Q: What does DFT-r2SCAN give for a neutral N vacancy in Co3InN (Pm-3m) (N-rich)?
A: The formation energy is 1.18 eV.

Q: What does DFT-r2SCAN give for Ti2MoHg (P4/mmm, #123)?
A: The elongation of the equilibrium shape is 1, the flatness of the equilibrium shape is 1.25, the share of the equilibrium shape on its main form of face is 24 %, the mean surface energy of the equilibrium shape is 1.92 J/m², the formation energy of a 5 nm particle is 0.072 eV per atom and the sphericity of the equilibrium shape is 0.95.

Task: estimate the DFT-r2SCAN result for Sc6CoNi2 (Immm, #71).
Answer: shear modulus 31 GPa and Young's modulus 81 GPa

Task: estimate the G0W0 from r2SCAN (with r2SCAN's spin-orbit coupling added) result for Ag3InGa2Se6 (I-4, #82).
Answer: theoretical excess of the least direct gap over the band gap by G0W0 with spin-orbit coupling 0.00 eV

Q: What does r2SCAN+rVV10 give for the (100) surface plane of PaB12 (Fm-3m, #225)?
A: The surface energy is 3.35 J/m2.

Q: What does DFT-r2SCAN give for the neutral O vacancy (VO) in In2IrO6 (P321, #150) (O-rich)?
A: The formation energy is 2.64 eV.

Task: estimate the DFT-r2SCAN result for Zr5Sn3S (P63/mcm).
Answer: volume 21.1 Å³/atom

Q: What does HSE06+D3 give for InS (R3m)?
A: The formation energy is -0.63 eV/atom.
In experiments on InS (Pnnm), the formation enthalpy is -138.1 kJ/mol (298.15 K).

Task: estimate the r2SCAN+rVV10 result for a neutral S vacancy in alpha-AgSbS2 (C2/c) (S-rich).
Answer: formation energy 1.53 eV

Q: What does DFT-r2SCAN give for the (111) surface plane of U2Co21B6 (Fm-3m, #225)?
A: The adsorption energy of Cl by r2SCAN is -1.648 eV.

Task: estimate the a hydrogen-like model (on r2SCAN's band mass) result for interstitial Au in MgB9N (R-3m) (remark: a hydrogen-like estimate).
Answer: defect's donor level, below the conduction-band bottom 0.03 eV and defect's deepest level, from the nearer band edge 0.03 eV

Task: estimate the DFT-r2SCAN result for Ho2RhGe2 (C2/m, #12).
Answer: shear modulus 57 GPa and Young's modulus 146 GPa

Task: estimate the r2SCANh result for TaCr11Si24 (F222).
Answer: net magnetic moment 0.03 μB/atom

Q: What does DFT-r2SCAN give for the (120) surface plane of Cu2CdSiS4 (Pmn21, #31)?
A: The surface energy is 0.31 J/m2.

Q: What does DFT-r2SCAN give for Ca12V7ReO32 (P1, #1)?
A: The formation energy is -3.00 eV/atom.

Q: What does TASK give for silicon monoselenide (Cmc21, #36)?
A: The theoretical excess of the least direct gap over the band gap in TASK is 0.06 eV.

Task: estimate the DFT-r2SCAN result for HgIn4Sb4Te (R3m) (elements: metals).
Answer: energy of the cheapest swap of two unlike atoms 0.07 eV

Q: What does DFT-r2SCAN give for Dion–Jacobson CsBiNb2O7?
A: The density is 6.19 g/cm³, the energy above competing phases is -5 meV/atom and the cohesive energy is 5.75 eV/atom.

Q: What does DFT-r2SCAN give for alpha-neodymium(III) sulfide?
A: The bulk modulus is 80 GPa.

Q: What does the study of a defect (r2SCAN+rVV10, against HSE06's band edges, with one trapped carrier's self-interaction removed) give for As-site Zn (ZnAs) in monoclinic arsenic triselenide (P21/c, #14)?
A: The defect's formation energy in mid-gap, under the growth that favours it is 0.97 eV.

Q: What does DFT-HSE06 give for In10Si2O19 (Cmc21, #36)?
A: The theoretical band gap is 2.52 eV.

Task: estimate the r2SCANh result for TcCd11As24 (C222, #21).
Answer: largest atomic moment 2.20 μB and magnetisation 0.04 T

Q: What does r2SCAN+rVV10 give for the neutral Sn vacancy (VSn) in TmAgSn (P63mc, #186) (remark: 4f moments left out)?
A: The change of the net moment by a vacancy is 0.00 μB.

Task: estimate the r2SCAN+rVV10 result for Hf3Ni4As4 (Immm).
Answer: density 10.95 g/cm³, energy above competing phases 72 meV/atom, cohesive energy 5.47 eV/atom and states at Fermi level 0.39 per eV per atom